Ta-Mo compound Ta$_{2}$Mo$_{9}$ in P$\bar{1}$, Hf$_{Ta}$, 1/6 substitution by BEEF-vdW → electronic DOS in a window of about ±0.4 eV centered on the Fermi energy 0.527 states/eV per atom
magnesium scandium niobium nitride MgScNb$_{2}$N$_{4}$ in P2/m, neutral Sc$_{Mg}$, supercell of 32 atoms by r2SCAN+SOC → electronic DOS in a window of about ±0.4 eV centered on the Fermi energy 0.307 states/eV per atom
hafnium niobium titanium oxide HfNb$_{2}$TiO$_{8}$ in C2, neutral Va$_{Nb}$, supercell of 36 atoms by HSE06 hybrid DFT → electronic DOS in a window of about ±0.4 eV centered on the Fermi energy 0.086 states/eV per atom, highest spin moment of any atom 0.176 μ_B
calcium vanadium boride CaVB$_{4}$ in P6/mmm, Ti$_{V}$, 1/4 substitution by DFT (PBEsol) → electronic DOS in a window of about ±0.4 eV centered on the Fermi energy 0.328 states/eV per atom
zirconium rhodium copper silicide ZrRhCuSi$_{2}$ in I$\bar{4}$m2, neutral Zr$_{Cu}$, supercell of 25 atoms by HSE06 hybrid DFT → electronic DOS in a window of about ±0.4 eV centered on the Fermi energy 0.243 states/eV per atom
Ge$_{4}$Si$_{11}$C in Cm, neutral Va$_{Ge}$ (site 2 of 4), supercell of 32 atoms by HSE06 hybrid DFT → electronic DOS in a window of about ±0.4 eV centered on the Fermi energy 0.119 states/eV per atom
copper titanium antimonide CuTi$_{2}$Sb$_{3}$ in P$\bar{4}$m2 by r2SCAN meta-GGA → electronic DOS in a window of about ±0.4 eV centered on the Fermi energy 0.669 states/eV per atom
TiMoGe in Pnma by mBEEF → electronic DOS in a window of about ±0.4 eV centered on the Fermi energy 0.507 states/eV per atom